{"compound": "Ta₈Ir", "space_group": "R-3", "method": "r2SCAN", "formation enthalpy [eV/atom]": -0.21}